Simulation summary

With PBEsol, we obtain for chlorine substituting for oxygen (Cl_O) (site 4 of 8) in NiS2O8 (space group R3, no. 146) (1 out of 24) an energy of substitution of 0.49 eV. Calculations on the (110) surface of chalcopyrite ZnSiP2 (space group I-42d) (9.6 Å film) with PW91 yield an electron affinity (EA) of 4.62 eV.